{"formula": "stannite-type Cu₂ZnSiTe₄", "case": "Hg(Zn), sublattice concentration 1/4", "xc": "DFT-r2SCAN", "substitution energy E_sub [eV]": 0.70}
{"formula": "MnGa2Se4", "sg": "I-4", "case": "Cr substituting for Mn, 1 in 5", "xc": "DFT-PBEsol", "substitution energy E_sub [eV]": 0.87}
{"formula": "cubic TiNi₄Cu", "sg": "F4̄3m, No. 216", "case": "Mo(Ti), sublattice concentration 1/4", "xc": "PET-OMAD-S (machine-learned potential)", "substitution energy E_sub [eV]": 1.59}
{"formula": "layered LiRhO2", "sg": "R-3m", "case": "Mg substituting for Li, 1 in 13", "xc": "PET-OMat-S (machine-learned potential)", "substitution energy E_sub [eV]": -0.44}
{"formula": "monoclinic Ti₅Pt₃Ni₂Ge₅", "sg": "C2, No. 5", "case": "Ga(Ge) (site 1 of 3), sublattice concentration 1/10", "xc": "WC", "remark": "doubtful: it includes the strain energy of another functional's geometry", "substitution energy E_sub [eV]": 0.72}
{"formula": "tetragonal ScAsTe", "sg": "P4/nmm, No. 129", "case": "P(As), sublattice concentration 1/8", "xc": "DFT-r2SCAN", "substitution energy E_sub [eV]": 0.15}
{"formula": "Pd5Sn2", "sg": "C2/c", "case": "Bi substituting for Sn, 1 in 8", "xc": "DFT-r2SCAN", "substitution energy E_sub [eV]": 0.90}
{"formula": "NaCl-type tin monoselenide", "case": "Lu(Sn), sublattice concentration 1/16", "xc": "r²SCAN+SOC", "remark": "doubtful", "substitution energy E_sub [eV]": -3.03}
{"formula": "La2TaIr3Si4", "sg": "P-4m2", "case": "W substituting for Ta, 1 in 4", "xc": "SevenNet-l3i5 (machine-learned potential)", "substitution energy E_sub [eV]": 0.21}
{"formula": "C40 tantalum disilicide", "sg": "P6₄22, No. 181", "case": "Re(Ta), sublattice concentration 1/18", "xc": "PET-OMat-S (machine-learned potential)", "substitution energy E_sub [eV]": 0.66}
{"formula": "monoclinic Be₂HgZn₃Te₆", "sg": "Cm, No. 8", "case": "S(Te) (site 6 of 6), sublattice concentration 1/18", "xc": "DFT-PBEsol", "substitution energy E_sub [eV]": -0.59}
{"formula": "orthorhombic CaCuIn₂", "sg": "Cmcm, No. 63", "case": "Zr(Ca), sublattice concentration 1/8", "xc": "r²SCAN+SOC", "remark": "doubtful: it includes the strain energy of another functional's geometry", "substitution energy E_sub [eV]": 1.11}
{"formula": "monoclinic In₃Al₃PAs₅", "sg": "Pm, No. 6", "case": "Si(As) (site 3 of 5), sublattice concentration 1/10", "xc": "DFT-PBEsol", "substitution energy E_sub [eV]": 1.44}
{"formula": "chalcopyrite zinc germanium arsenide", "case": "Pb(Ge), sublattice concentration 1/10", "xc": "r²SCAN-L", "remark": "doubtful: it includes the strain energy of another functional's geometry", "substitution energy E_sub [eV]": 0.61}
{"formula": "GaBPAs", "sg": "R3m", "case": "Sn substituting for Ga, under -1.2% of biaxial strain in the (0001) plane (on the ordered crystal's own axes), 1 in 7", "xc": "DFT-PBEsol", "remark": "doubtful", "substitution energy E_sub [eV]": 1.88}
{"formula": "cubic NpH₂ (neptunium dihydride)", "sg": "Fm3̄m, No. 225", "case": "Hf(Np), sublattice concentration 1/16", "xc": "MACE-MPA-0 (machine-learned potential)", "remark": "not the ground state", "substitution energy E_sub [eV]": -1.17}
{"formula": "Sc6Si2C", "sg": "Fm-3m", "case": "W substituting for Sc, 1 in 24", "xc": "PET-OMAD-S (machine-learned potential)", "substitution energy E_sub [eV]": 1.44}
{"formula": "cubic VWMoMn", "sg": "F4̄3m, No. 216", "case": "Nb(V), sublattice concentration 1/8", "xc": "WC", "remark": "doubtful: it includes the strain energy of another functional's geometry", "substitution energy E_sub [eV]": 0.30}
{"formula": "La6IrP2Se3", "sg": "P-1", "case": "Te substituting for Se (site 2 of 2), 1 in 9", "xc": "SevenNet-0 (machine-learned potential)", "substitution energy E_sub [eV]": 0.82}
{"formula": "tetragonal FeSn₂ (iron distannide)", "sg": "I4/mcm, No. 140", "case": "Nb(Fe), sublattice concentration 1/8", "xc": "DFT-r2SCAN", "remark": "not the ground state", "substitution energy E_sub [eV]": -0.48}
{"formula": "orthorhombic AgAlS₂ (silver aluminium sulfide)", "sg": "Pna2₁, No. 33", "case": "Se(S) (site 2 of 2), sublattice concentration 1/16", "xc": "DFT-r2SCAN", "substitution energy E_sub [eV]": 0.41}
{"formula": "La3Cu4Al4", "sg": "I-42m", "case": "Ni substituting for Cu, 1 in 12", "xc": "DFT-PBEsol", "substitution energy E_sub [eV]": -0.28}
{"formula": "tetragonal Ta₂Co", "sg": "I4/mcm, No. 140", "case": "Ga(Ta), sublattice concentration 1/16", "xc": "DFT-HSE06", "substitution energy E_sub [eV]": 0.35}
{"formula": "orthorhombic Fe₂Pd₃Ni₃", "sg": "Pmmm, No. 47", "case": "Zn(Ni) (site 2 of 3), sublattice concentration 1/12", "xc": "MACE-MPA-0 (machine-learned potential)", "substitution energy E_sub [eV]": -0.31}
{"formula": "triclinic Al₃NPAs", "sg": "P1, No. 1", "case": "Si(P) (site 2 of 2), sublattice concentration 1/8", "xc": "r²SCAN+SOC", "remark": "doubtful: it includes the strain energy of another functional's geometry", "substitution energy E_sub [eV]": 2.47}
{"formula": "fluorite-type PtIn₂", "case": "Co(Pt), sublattice concentration 1/8", "xc": "PET-OMat-S (machine-learned potential)", "substitution energy E_sub [eV]": 1.78}
{"formula": "In5Al3P7Sb", "sg": "Pm", "case": "As substituting for P (site 7 of 7), 1 in 14", "xc": "DFT-HSE06", "remark": "doubtful: it includes the strain energy of another functional's geometry", "substitution energy E_sub [eV]": -0.02}
{"formula": "Cd3ZnSeTe3", "sg": "Pmm2", "case": "Ga substituting for Cd (next to 1 Se and 3 Te), 1 in 12", "xc": "vdW-DF2", "remark": "doubtful: it includes the strain energy of another functional's geometry", "substitution energy E_sub [eV]": 0.51}
{"formula": "RbMgBi", "sg": "P4/nmm", "case": "Sb substituting for Bi, 1 in 8", "xc": "DFT-HSE06", "remark": "doubtful: it includes the strain energy of another functional's geometry", "substitution energy E_sub [eV]": -0.29}
{"formula": "rhombohedral ordered In₀.₃₇₅Al₀.₆₂₅P", "sg": "R3m, No. 160", "case": "Sb(P) (site 1 of 8), sublattice concentration 1/24", "xc": "r²SCAN+SOC", "remark": "doubtful: it includes the strain energy of another functional's geometry", "substitution energy E_sub [eV]": 1.30}
{"formula": "NiAs-type scandium monotelluride", "sg": "P6₃/mmc, No. 194", "case": "Mn(Sc), sublattice concentration 1/18", "xc": "DFT-r2SCAN", "remark": "doubtful: it includes the strain energy of another functional's geometry", "substitution energy E_sub [eV]": 1.46}
{"formula": "2H-tantalum diselenide", "case": "Hf(Ta), sublattice concentration 1/8", "xc": "r²SCAN+D3(BJ)", "substitution energy E_sub [eV]": -1.03}